Computed values

Q: What does DFT (PBEsol) give for orthorhombic In5PAsSb3 (space group Imm2, no. 44)?
A: The lowest zone-center optical phonon frequency (negative if imaginary) is 32.63 cm^-1.

Q: What does DFT (PBEsol) give for tetragonal PtZr2Si2(100) (space group P4/mbm, no. 127) (12.7-Å-thick slab)?
A: The surface energy γ is 2.16 J/m^2.

Q: What does hybrid DFT (HSE06) give for Sr2MgPd4Sb3 (space group P-4m2)?
A: The density of electronic states g(E) within roughly 0.4 eV on either side of the Fermi level is 0.332 states/eV per atom.

Q: What does vdW-DF-cx give for cubic Zn4IrY (space group F-43m, no. 216)?
A: The calculated largest energy gap near the Fermi level is 0.718 eV and the calculated energy gap between occupied and unoccupied states is 0.718 eV.